With rev-vdW-DF2, we obtain for 2H-tantalum disulphide (+3% biaxial strain in (0001), no Poisson relaxation) a wavenumber of the lowest-lying optical phonon at the Brillouin zone centre (negative if imaginary) of 24.71 1/cm.
With PET-MAD-S 1.6+D3(BJ) (machine-learned potential), we obtain for Mg4RbPAs2 [P4/mmm] a wavenumber of the lowest-lying optical phonon at the Brillouin zone centre (negative if imaginary) of 50.76 1/cm, a mean κ_lat (T = 300 K) of 2.744 W m-1 K-1, an in-plane (⊥ c) lattice thermal conductivity at 300 K of 3.607 W m-1 K-1, a κ_L along the c axis at 300 K of 1.017 W m-1 K-1 and an average lattice thermal conductivity of the isotopically pure crystal at 300 K of 2.809 W m-1 K-1.
Calculations on Al7AuLa2 [P4mm] with PET-OMAD-S (machine-learned potential) yield a wavenumber of the lowest-lying optical phonon at the Brillouin zone centre (negative if imaginary) of 55.24 1/cm.
With HSE06, we obtain for AuGaSeTe [Cc] (remark: doubtful: it relaxed to a cell whose proportions differ from the given one's by over 8%) an atomic volume of 27.6 Å³ per atom.
With MN15-L, we obtain for Al3P2As [I-4m2] a calculated lowest direct bandgap of 2.268 eV.
With PBEsol, we obtain for Cd5Hg2S6Se [Imm2] (-1% uniaxial strain along [100]) an atomic volume of 25.3 Å³ per atom.
Calculations on Na4BrCl3 [Amm2] (lattice fixed to that of Ag4BrCl3) with M05-2X yield a calculated energy band gap of 8.33 eV.
Calculations on In5As4Sb [Imm2] with PBEsol yield an atomic volume of 29.4 Å³ per atom.